Computed values

formula & space group & case & functional & remark & result \\
\hline
YTiAl4 & F-43m & - & r2SCAN+D3(BJ) & - & near-Fermi-level density of states (DOS, window half-width ≈ 0.2 eV) 0.440 states/eV per atom \\
Ti3Ir2CoAl3 & P-62m & - & WC & - & near-Fermi-level density of states (DOS, window half-width ≈ 0.2 eV) 0.512 states/eV per atom; DOS spin polarization near E$_F$ 16.75 %; maximum local spin moment 0.399 μ_B \\
D019 WCo3 & P63/mmc & -2% uniaxial strain along [0001] & r2SCAN+rVV10 & - & near-Fermi-level density of states (DOS, window half-width ≈ 0.2 eV) 0.609 states/eV per atom; DOS spin polarization near E$_F$ 10.69 %; maximum local spin moment 0.550 μ_B; E$_{strain}$ 5.077 meV/atom; uniaxial stress (+ tensile, − compressive) -7.565 GPa \\
hexagonal TaSi & #187 & - & LDA & - & near-Fermi-level density of states (DOS, window half-width ≈ 0.2 eV) 0.397 states/eV per atom; mean magnitude of the group velocity on the Fermi surface 6.644 10⁵ m/s; Drude ħω_p (rms average over x, y and z) 5.929 eV; Drude plasma frequency for light polarized in the basal plane 6.225 eV; c-axis Drude plasma frequency 5.287 eV; directionally averaged resistivity–mean free path product 11.23 10⁻¹⁶ Ω m² \\
cubic AgIrHfSc & #216 & - & r2SCAN & - & near-Fermi-level density of states (DOS, window half-width ≈ 0.2 eV) 0.693 states/eV per atom; mean magnitude of the group velocity on the Fermi surface 3.959 10⁵ m/s; Drude ħω_p (rms average over x, y and z) 4.229 eV; directionally averaged resistivity–mean free path product 11.85 10⁻¹⁶ Ω m² \\
tetragonal CuRuTi$_4$ & #123 & fixed Ti$_4$RuAg cell & r2SCAN & - & near-Fermi-level density of states (DOS, window half-width ≈ 0.2 eV) 0.644 states/eV per atom; Drude ħω_p (rms average over x, y and z) 3.553 eV; Drude plasma frequency for light polarized in the basal plane 4.061 eV; c-axis Drude plasma frequency 2.214 eV; directionally averaged resistivity–mean free path product 15.71 10⁻¹⁶ Ω m²; basal-plane ρλ 11.75 10⁻¹⁶ Ω m² \\
hexagonal Mo$_2$ZrC & #194 & - & optB88-vdW & - & near-Fermi-level density of states (DOS, window half-width ≈ 0.2 eV) 0.843 states/eV per atom \\
tetragonal Ba$_2$Sb & #139 & uniaxial strain ∥ [110]: -0.5% & r2SCAN & doubtful & near-Fermi-level density of states (DOS, window half-width ≈ 0.2 eV) 0.463 states/eV per atom \\
orthorhombic InPdZr & #63 & - & HSE06 & - & near-Fermi-level density of states (DOS, window half-width ≈ 0.2 eV) 0.476 states/eV per atom \\
Ni2B & P63/mmc & - & HSE06 & - & near-Fermi-level density of states (DOS, window half-width ≈ 0.2 eV) 0.392 states/eV per atom \\
FeNi3B2 & Fmm2 & - & HISS & not the ground state & near-Fermi-level density of states (DOS, window half-width ≈ 0.2 eV) 0.249 states/eV per atom; DOS spin polarization near E$_F$ -35.67 %; maximum local spin moment 3.220 μ_B \\
cubic ZnScMg$_2$ & #216 & - & WC & - & near-Fermi-level density of states (DOS, window half-width ≈ 0.2 eV) 0.459 states/eV per atom; mean magnitude of the group velocity on the Fermi surface 5.719 10⁵ m/s \\